Calculated properties

Within r2SCAN+rVV10 shifted to the HSE06 gap, RhIrCl6 (C2) is found to have an onset of direct absorption at 1 per μm of 2.87 eV, a calculated onset above band gap of 0.12 eV, an onset of direct absorption at 10 per μm of 3.02 eV, a direct absorption at 589 nm of 0.00 per μm and an efficiency of an ideal solar cell 0.5 μm thick by direct absorption of 5.9 %.
Within r2SCAN shifted to the HSE06 gap + SOC, KTlAl2Br8 (R-3) is found to have an onset of direct absorption at 1 per μm of 4.93 eV, a calculated onset above band gap of 0.03 eV, an onset of direct absorption at 10 per μm of 5.03 eV, a direct absorption at 589 nm of 0.00 per μm and an efficiency of an ideal solar cell 0.5 μm thick by direct absorption of 0.0 %.
Within r2SCAN shifted to the HSE06 gap, Sr2BiVO6 (Cmc21) is found to have an onset of direct absorption at 1 per μm of 4.22 eV, a calculated onset above band gap of 0.03 eV, an onset of direct absorption at 10 per μm of 5.13 eV, a direct absorption at 589 nm of 0.00 per μm and an efficiency of an ideal solar cell 0.5 μm thick by direct absorption of 0.0 %.
Within r2SCAN shifted to the HSE06 gap, SrLaGaO4 (Cmcm) is found to have an onset of direct absorption at 1 per μm of 5.47 eV, a calculated onset above band gap of 0.64 eV, an onset of direct absorption at 10 per μm of 6.15 eV, a direct absorption at 589 nm of 0.00 per μm and an efficiency of an ideal solar cell 0.5 μm thick by direct absorption of 0.0 %.
Within r2SCAN shifted to the HSE06 gap, KLiNd2Mo4O16 (C2/c) (remark: 4f levels left out) is found to have an onset of direct absorption at 1 per μm of 4.89 eV, a calculated onset above band gap of 0.12 eV, an onset of direct absorption at 10 per μm of 5.11 eV, a direct absorption at 589 nm of 0.00 per μm and an efficiency of an ideal solar cell 0.5 μm thick by direct absorption of 0.0 %.
NaBiWMoO8 (I-4) was studied in r2SCAN shifted to the HSE06 gap + SOC, where its onset of direct absorption at 1 per μm equals 3.90 eV, its calculated onset above band gap equals 0.36 eV, its onset of direct absorption at 10 per μm equals 4.00 eV, its direct absorption at 589 nm equals 0.00 per μm and its efficiency of an ideal solar cell 0.5 μm thick by direct absorption equals 0.1 %.
Within r2SCAN shifted to the HSE06 gap, Pb2V2O7 (P21/c) is found to have an onset of direct absorption at 1 per μm of 4.11 eV, a calculated onset above band gap of 0.04 eV, an onset of direct absorption at 10 per μm of 4.27 eV, a direct absorption at 589 nm of 0.00 per μm and an efficiency of an ideal solar cell 0.5 μm thick by direct absorption of 0.0 %.
Within r2SCAN+U shifted to the HSE06 gap, VB2O4 (C2/c) is found to have an onset of direct absorption at 1 per μm of 4.95 eV, a calculated onset above band gap of 0.09 eV, an onset of direct absorption at 10 per μm of 5.79 eV, a direct absorption at 589 nm of 0.00 per μm and an efficiency of an ideal solar cell 0.5 μm thick by direct absorption of 0.0 %.
Within r2SCAN shifted to the HSE06 gap, Pm2UO6 (Immm) (remark: 4f levels left out) is found to have an onset of direct absorption at 1 per μm of 3.70 eV, a calculated onset above band gap of 0.57 eV, an onset of direct absorption at 10 per μm of 3.95 eV, a direct absorption at 589 nm of 0.00 per μm and an efficiency of an ideal solar cell 0.5 μm thick by direct absorption of 0.9 %.
KPb2ScCl8 (P2/m) was studied in r2SCAN shifted to the HSE06 gap + SOC, where its onset of direct absorption at 1 per μm equals 4.19 eV, its calculated onset above band gap equals 0.23 eV, its onset of direct absorption at 10 per μm equals 4.40 eV, its direct absorption at 589 nm equals 0.00 per μm and its efficiency of an ideal solar cell 0.5 μm thick by direct absorption equals 0.0 %.
Ca2FeAlO5 (Ima2) was studied in r2SCAN+U shifted to the HSE06 gap, where its onset of direct absorption at 1 per μm equals 3.58 eV, its calculated onset above band gap equals 0.30 eV, its onset of direct absorption at 10 per μm equals 4.76 eV, its direct absorption at 589 nm equals 0.00 per μm and its efficiency of an ideal solar cell 0.5 μm thick by direct absorption equals 1.1 %.
Within r2SCAN shifted to the HSE06 gap, Pb2UO2(TeO3)3 (P21/c) is found to have an onset of direct absorption at 1 per μm of 3.48 eV, a calculated onset above band gap of 0.06 eV, an onset of direct absorption at 10 per μm of 3.88 eV, a direct absorption at 589 nm of 0.00 per μm and an efficiency of an ideal solar cell 0.5 μm thick by direct absorption of 1.3 %.
Cs2Pd3(P2O7)2 (Cmc21) was studied in r2SCAN shifted to the HSE06 gap, where its onset of direct absorption at 1 per μm equals 3.64 eV, its calculated onset above band gap equals 0.05 eV, its onset of direct absorption at 10 per μm equals 4.03 eV, its direct absorption at 589 nm equals 0.00 per μm and its efficiency of an ideal solar cell 0.5 μm thick by direct absorption equals 0.7 %.
C8H9NO5S (P-1) was studied in r2SCAN+rVV10 shifted to the HSE06 gap, where its onset of direct absorption at 1 per μm equals 3.70 eV, its calculated onset above band gap equals 0.10 eV, its onset of direct absorption at 10 per μm equals 3.92 eV, its direct absorption at 589 nm equals 0.00 per μm and its efficiency of an ideal solar cell 0.5 μm thick by direct absorption equals 0.6 %.
Zr(O2)(SO4) (Pnma) was studied in r2SCAN shifted to the HSE06 gap, where its onset of direct absorption at 1 per μm equals 5.10 eV, its calculated onset above band gap equals 0.93 eV, its onset of direct absorption at 10 per μm equals 6.01 eV, its direct absorption at 589 nm equals 0.00 per μm and its efficiency of an ideal solar cell 0.5 μm thick by direct absorption equals 0.0 %.
Within r2SCAN+U+rVV10 shifted to the HSE06 gap, CaMnInBr5 (C2/c) is found to have an onset of direct absorption at 1 per μm of 4.32 eV, a calculated onset above band gap of 0.23 eV, an onset of direct absorption at 10 per μm of 4.50 eV, a direct absorption at 589 nm of 0.00 per μm and an efficiency of an ideal solar cell 0.5 μm thick by direct absorption of 0.0 %.